1. Os3RhSi4 in R3: r2SCAN meta-GGA ρ 12.20 g cm⁻³, energy above the lowest-energy combination of other phases 70 meV atom⁻¹, E_coh 6.48 eV per atom, density of states at the Fermi energy 0.42 per eV per atom